Crystal	Symmetry	Case	Functional	Remark	E_vac − E_CBM [eV]	measured
ZrSeTe	P63mc, #186	free-standing 2D crystal, 5-layer slab	r²SCAN+D3(BJ)	-	4.96	-
SbSeCl	P3m1, #156	free-standing 2D crystal, 2-layer slab	LDA	doubtful	4.56	-
Nb2Sn3S7Se3	Cm	sheet, 1 layer	LDA	-	5.71	-
bismuth telluride	Pnma, #62	free-standing 2D crystal, 1 ML	LDA	-	4.46	Bi2Te3 (R-3m): electron affinity = 5.2 eV
α-cristobalite beryllium fluoride	P41212, #92	(001) surface plane, 8.3 Å thick layer	HSE06	-	2.01	-
Na5H4F	C2/m, #12	(110) surface plane, 9.5 Å thick layer	MS-B86bl	-	1.07	-
potassium hexafluoroiridate(V)	R-3m, #166	(11-20) surface plane, 7.6 Å thick layer	r2SCAN	-	7.01	-
RbFeO6I	P312, #149	(11-20) surface plane, 10.1 Å thick layer	vdW-DF-cx	-	5.80	-
Te2As2Se	R-3m	sheet, 3 layers	rVV10	-	4.57	-
LiMgCl2Br	P21/m	(100) surface, 12.5 Å film	rVV10	-	2.82	-
K2Li2ThS4	C2/m, #12	(010) surface plane, 6.2 Å thick layer	r2SCAN	-	1.33	-
Pb2HfRuO6	I4/m, #87	(100) surface plane, 11.3 Å thick layer	HSEsol	doubtful: the cell may not be fully relaxed	4.29	-
wurtzite-stannite Li2CdGeS4	-	(010) surface plane, 13.6 Å thick layer	HSE06	-	3.14	-
InSiS3	P-31m, #162	free-standing 2D crystal, 2-layer slab	r²SCAN+D3(BJ)	-	4.41	-
CsTlTe	P3m1, #156	(11-20) surface plane, 7.5 Å thick layer	HSE06	-	1.94	-
AgBi2S3Cl	P21/m, #11	(010) surface plane, 6.0 Å thick layer	PBEsol	-	4.43	-